First-principles data

| crystal | symmetry | system | functional | E_f [eV/atom] |
|---|---|---|---|---|
| monoclinic Rh2Sb2Se5 | Cm | spin polarization neglected | r2SCAN+rVV10 | -0.25 |